Computed values

Q: What does PBEsol ΔSCF on r2SCAN+rVV10 geometries give for a C atom (in C6H16N, which has no bond to the surface; bonded to 3 H and C; one of 3 alike) of reacted NEt3 (turned into C6H16N (with H from the slab, with no bond to the surface)) on a-SiO2 with OH coverage of 4.1 nm⁻² (coverage 0.69 × 10¹⁴ cm⁻²) (remark: its lab check passed, but had no case like this; one small patch, and a learned potential made the glass; the surface is metastable, as it has a lower form; other products may be lower)?
A: The C 1s binding energy (referenced to the vacuum level of the adsorbate-free surface, calibrated to one measured line) is 290.82 eV.